{"formula": "lithium hexafluorostannate", "sg": "P-31m, #162", "case": "(0001) surface plane, against: Si", "xc": "band alignment (HSE06, as a correction to r2SCAN+rVV10)", "HSE06 electron injection barrier from silicon at the most stable face [eV]": 0.41, "HSE06 hole injection barrier from silicon at the most stable surface [eV]": 6.18, "min(CBO, VBO) vs. Si (HSE06) [eV]": 0.41}